First-principles data

[r²SCAN] Ba₆ZrNb₄O₁₈ (No. 166), (0001) surface plane: surface energy = 0.7 J/m²
[r²SCAN] Pd₅GaAs (No. 123), (101) surface plane: work function φ = 4.5 eV
[r²SCAN] MgCdSeS (P3m1): bulk modulus B_0 = 54 GPa
[r2SCAN+U] Y7NbMo8F48 (P-1) (remark: the magnetic order is undecided): highest magnetic moment on any atom = 1.76 Bohr magnetons, saturation magnetisation μ_0M_s = 0.04 T, min(E_non-FM) − E_FM = -2 meV per magnetic atom
[r²SCAN] ZnNiF₆ (No. 148), (011̄5) surface plane, no spin: surface energy = 1.2 J/m²
[HSE] PbThN (No. 129): cell volume per atom = 24 Å3/atom
[r²SCAN] Ti₃SnO₈ (No. 10), (102) surface plane: IP = 7.7 eV
[r²SCAN] K₄(CO₃)₂·3H₂O (No. 15): mass density = 2.22 g/cm³, energy relative to the most stable decomposition products = -17 meV atom⁻¹, cohesion energy = 4.33 eV atom⁻¹ [experiment: density = 2.13 g/cm³ (monoclinic)]
[r²SCAN] Sc₅P₄Se (No. 87): ΔE_f = -1.8 eV atom⁻¹
[r²SCAN] HfTa₂Si₆ (No. 21), (111) surface plane: surface energy = 2.1 J/m²
[the study of a defect in HSE06 (with r2SCAN+rVV10's lattice and size correction)] Bi3SbTe6 (P21/m), Sb vacancy: HSE06-calculated depth ΔE of the deepest defect level from the closer of E_c and E_v = 0.48 eV
[r²SCAN] mullite-type Bi₂Ga₄O₉, (021) surface plane: surface energy = 1.0 J/m²